Computed values

* tetragonal ordered Ta₀.₅Nb₀.₅Ni [P4/mmm]: PET-OMat-S (machine-learned potential) stiffness matrix element C44 98.84 GPa, ν (Hill average) 0.373
* trigonal ordered Sn₀.₅Ge₀.₅ [P-3m1], +1.6% biaxial strain in (0001), no Poisson relaxation: LDA (VWN) DOS within ~0.2 eV of EF 0.237 states/eV per atom, average band velocity magnitude at EF 3.953 10⁵ m/s
* tetragonal MoK₂OF₅ [I4mm]: BEEF-vdW (remark: doubtful) CBM effective mass 7.63 m₀
* cubic CuNaS [F-43m]: PBEsol+D3(BJ) lowest optical-branch frequency at the BZ center (negative for an imaginary mode) 118.7 cm^-1
* tetragonal ZrSc₂N₃ [I4/mmm]: DFT-r2SCAN formation energy -2.16 eV atom⁻¹
* tetragonal Ag₄S₃ [I4₁/amd]: DFT-r2SCAN V/N 24.3 Å^3/atom
* MgCd2O3 [P-3m1], -0.75% biaxial strain in the (0001) plane: N12 strain-induced change in total energy 1.142 meV/atom, avg. in-plane stress (+ = tension) -1.833 GPa
* TaRu2Pt [C2/m]: MACE-MPA-0 (machine-learned potential) V/N 15.2 Å^3/atom
* ilmenite cadmium metastannate [R-3]: r2SCAN+D3(BJ) V/N 12.9 Å^3/atom
* tetragonal Cu₅Co [P4/mmm], ε_[001] = +1.5%, uniaxial: MEAM (force field) lowest optical-branch frequency at the BZ center (negative for an imaginary mode) 78.49 cm^-1
* tetragonal ZrScMg [P4/nmm]: DFT-PBEsol V/N 22.6 Å^3/atom
* orthorhombic HfSiC₂ [Pmc2₁]: DFT-PBEsol (remark: without LO-TO splitting) maximum zone-center phonon frequency (no LO-TO splitting) 853 cm^-1
* BeS [P42/mnm], -0.5% uniaxial strain along [001]: DFT (LDA) V/N 14.5 Å^3/atom
* tetragonal AlGa₂In₂As₅ [I-4m2]: HISS computed minimum direct band gap 1.543 eV
* rhombohedral AuLi₄Br₅ [R3m]: DFT-PBEsol hole effective mass (harmonic mean over directions) 0.863 m₀
* tetragonal AlZn₂Cu [I-4m2]: DFT-r2SCAN V/N 13.7 Å^3/atom